DFT (r2SCAN) run on Rb3Ac3ZrO8 [R-3m] finished: effective hole mass parallel to the ab plane = 0.99 m0, hole mass parallel to the c-axis = 4.2 m0
r²SCAN+rVV10 run on TbHoCl6 [C2, monoclinic] finished: CB effective mass mn* within the layers = 1.3 m0, density of states effective mass for electrons = 1.8 m0, conduction band effective density of states Nc at 300 K = 6.2e+19 cm⁻³, energy separation between the two lowest conduction bands = 0.08 eV, hole effective mass mh* = 1.9 m0, in-plane effective mass of holes = 4.7 m0
DFT (r2SCAN) run on ScCm(BO3)2 [R-3, rhombohedral] finished: abs(ms) on Cm (SOC) = 6.30 μB, total spin magnetization with SOC = 6.83 μB per formula unit
DFT (r2SCAN) run on Ca3GaAs3 [Pnma, orthorhombic] finished: hole effective mass along b = 0.20 m0, hole mass parallel to the c-axis = 0.88 m0, effective mass of holes in the a direction = 1.0 m0
DFT (r2SCAN) run on Mg2Au3Zn2 [Cmmm, orthorhombic] finished: n(Au 5d) per atom summed over filled states = 9.8, gold 5d band centre (filled states only, Fermi level at zero) = -5.07 eV, n(Zn 3d) per atom summed over filled states = 10, zinc 3d band centre (filled states only, Fermi level at zero) = -7.59 eV
DFT (r2SCAN) run on Na3PaNp2S6 [C2/m, monoclinic] finished: n(Pa 6d) per atom summed over filled states = 2.4, n(Pa 5f) per atom summed over filled states = 1.9, protactinium 5f band centre (filled states only, Fermi level at zero) = -1.44 eV, n(Np 6d) per atom summed over filled states = 2.0, n(Np 5f) per atom summed over filled states = 4.2, neptunium 5f band centre (filled states only, Fermi level at zero) = -1.37 eV
r²SCAN shifted to the HSE06 gap + spin-orbit coupling run on BiCl3 [P-31m, trigonal] finished: refractive index perpendicular to the c axis at 589 nm = 2.29, refractive index at 589 nm for light polarized along c = 2.20
r²SCAN+rVV10 run on NH4TlCl4 [I41/a, tetragonal] finished: CBM effective mass = 0.81 m0
DFT (r2SCAN) run on Nb2CrFe [Fm-3m] finished: calculated energy band gap = 0.00 eV
DFT (r2SCAN) run on TiCuZn2 [F-43m, cubic] finished: ħω_p (intraband, unscreened) = 4.67 eV, lowest bulk plasmon energy = 14.47 eV, percentage of solar radiation absorbed by an opaque slab = 50 %, T_vis of a 10 nm film = 35 %, absorptive part ε2 of the interband dielectric function averaged from 800 to 2500 nm = 18
r²SCAN+rVV10 run on BaAu2SnS4 [I222, orthorhombic] finished: density of states effective mass for electrons = 0.40 m0, conduction band effective density of states Nc at 300 K = 6.3e+18 cm⁻³, energy separation between the two lowest conduction bands = 1.28 eV, hole effective mass mh* = 0.56 m0, mh* (DOS) = 0.68 m0, effective density of states in the valence band at 300 K = 1.4e+19 cm⁻³
DFT (r2SCAN) run on SrPt4Ge2 [P42/mnm, tetragonal] finished: imaginary part of the interband dielectric function at 0.5 eV = 55, imaginary part of the interband dielectric function at 0.75 eV = 40, imaginary part of the interband dielectric function at 1 eV = 32, imaginary part of the interband dielectric function at 1.25 eV = 21, imaginary part of the interband dielectric function at 1.5 eV = 24, imaginary part of the interband dielectric function at 2 eV = 23
r²SCAN+rVV10 shifted to the HSE06 gap run on AlZrBr7 [Pc, monoclinic] finished: RI (long-wavelength limit) = 1.86, optical dielectric constant = 3.45, refractive index at a wavelength of 589 nm = 1.92, zero-frequency electronic birefringence Δn(0) = 0.053, birefringence at 589 nm = 0.069, Abbe's number = 19
r²SCAN+rVV10 run on TlBaTaSe4 [P21/m, monoclinic] finished: main component Vzz of the EFG tensor at Ta = -7.92 ×10²¹ V/m², EFG asymmetry (Ta) = 0.65, magnitude of e²qQ/h at the Ta site = 607 MHz, highest-frequency Ta NQR line = 124 MHz
DFT (r2SCAN) run on YFe4P2 [P42/mnm] finished: magnetization = 1.24 T, spin polarization ratio at the Fermi level = -67 %
hybrid DFT (HSE06) run on Ba2SiPo2S2 [P21/m, monoclinic] finished: calculated lowest direct bandgap = 1.74 eV, calculated band gap including spin-orbit coupling = 1.08 eV, calculated lowest direct bandgap including spin-orbit interaction = 1.29 eV
DFT (r2SCAN) run on CaCu3Pt4O12 [Im-3, cubic] finished: largest spin magnetic moment in an atom-centered sphere = 0.61 μB
hybrid DFT (HSE06) run on VP4O12 [C2/c, monoclinic] finished: calculated energy band gap = 3.18 eV
DFT (r2SCAN) run on Ca6Pd2AuN [P21/c, monoclinic] finished: mean net atomic charge of Ca from Bader analysis = 1.33 e, mean net atomic charge of Pd from Bader analysis = -2.03 e, mean net atomic charge of Au from Bader analysis = -1.83 e, mean net atomic charge of N from Bader analysis = -2.08 e
r²SCAN+rVV10 run on C12H40As2Mn3N8S8 [P-1] finished: n(C 2p) per atom summed over filled states = 2.9, C 2p-band center vs. VBM (occupied states) = -6.46 eV, n(As 4s) per atom summed over filled states = 1.4, As 4s-band center vs. VBM (occupied states) = -13.87 eV, n(As 4p) per atom summed over filled states = 1.8, As 4p-band center vs. VBM (occupied states) = -5.27 eV
DFT (r2SCAN) run on TaO2 [P21/c, monoclinic] finished: CBM effective mass = 0.53 m0
DFT (r2SCAN) run on ZrFe4Pt [F-43m, cubic] finished: d ln M/d ln V = 0.79, modulus of hydrostatic compression = 170 GPa
r²SCAN+rVV10 run on FrIBr2 [R-3m, rhombohedral] finished: bulk modulus K = 14 GPa
DFT (r2SCAN) run on Na2IrH5 [Pnma, orthorhombic] finished: cohesive energy per atom with spin-orbit coupling (SOC) = 2.92 eV atom⁻¹